Calculated properties

When orthorhombic Al3Cu6Mo2Ta (No. 65) is calculated with HSE06, the average volume per atom is 13.4 A^3/atom. We ran GGA-PBEsol on rhombohedral AuPt3Ca2 (No. 166) and found that its average volume per atom is 18.8 A^3/atom. When CaZnOS (P63mc) (+0.75% uniaxial strain along [11-20]) is calculated with LDA, the average volume per atom is 16.4 A^3/atom. We ran PET-OMat-S (machine-learned potential) on orthorhombic Nb2TaP5 (No. 36) and found that its average volume per atom is 19.0 A^3/atom.